First-principles data

crystal  symmetry  system  functional  remark  result
Bi2 Ge3 O9  P63/m  Se-on-Ge substitution (Se_Ge)  the study of a defect in HSE06 (with r2SCAN's lattice and size correction)  -  depth of the defect donor level from the conduction band edge (HSE06 hybrid functional) 3.21 eV; HSE06 depth of the defect's deepest level from the nearer band edge 1.42 eV
Cu6 Pd1(10-17)  R-3m  -  BEEF-vdW, on RPBE's structures  -  BEEF-vdW hydrogen adsorption energy E_ads -0.09 eV; adsorption energy ΔE_ads of CO calculated with the BEEF-vdW functional -0.97 eV; ΔΔE_ads(H − CO) from DFT with BEEF-vdW 0.88 eV
Ge1 O8 Sn3  Immm  -  DFT-HSE06  -  n-type Fermi surface complexity factor Nv*K* from HSE06 1; me* (HSE06, lightest direction) 0.21 m₀; effective mass m* of electrons along the axis of largest mass from the HSE06 hybrid functional 0.27 m₀; assured Nv*K* for electrons (HSE06) 1; assured m*_DOS,e (HSE06) 0.24 m₀; min[E_CB2(k) − E_CB1(k)] for k near the CBM (HSE06, up to 5 eV) 3.51 eV
Sm3NiSi2  Pnma  -  DFT-r2SCAN  4f moments left out; the magnetic order is undecided  total magnetic moment per atom 0.16 μB per atom